DFT results

According to hybrid DFT (HSE06), the PbSnTe<sub>2</sub> (11-20) surface (R-3m) (d<sub>slab</sub> = 9.0 Å) has a calculated E<sub>g</sub> (direct) of 1.163 eV.

According to HISS, the KTlCdSnTe<sub>4</sub> (010) surface (I222) (d<sub>slab</sub> = 16.8 Å) has a calculated E<sub>g</sub> (direct) of 2.233 eV.

At the DFT (PBEsol) level, the Ge<sub>3</sub>Se<sub>4</sub> (010) surface (C2/m) (d<sub>slab</sub> = 5.6 Å) (remark: doubtful: the gap is so narrow that the bands may be crossed or inverted) shows a calculated E<sub>g</sub> (direct) of 0.160 eV.

At the HISS level, the Mg<sub>8</sub>SiSn<sub>3</sub> (111) surface (Pm-3m) (d<sub>slab</sub> = 7.7 Å) shows a calculated E<sub>g</sub> (direct) of 1.029 eV.

At the DFT (PBEsol) level, the PbO<sub>2</sub> (100) surface (Pnnm) (d<sub>slab</sub> = 12.5 Å) shows a calculated E<sub>g</sub> (direct) of 0.310 eV.

At the LAK level, the LiAlTe<sub>2</sub> (110) surface (I-42d) (d<sub>slab</sub> = 6.7 Å) shows a calculated E<sub>g</sub> (direct) of 2.299 eV.

According to hybrid DFT (HSE06), Mg2AgInS4 (Cm) has a calculated E<sub>g</sub> (direct) of 1.741 eV.

At the BEEF-vdW level, the (010) surface of PbTe2 (Pnnm) (11.8 Å film) (remark: doubtful: the gap is so narrow that the bands may be crossed or inverted) shows a calculated E<sub>g</sub> (direct) of 0.087 eV.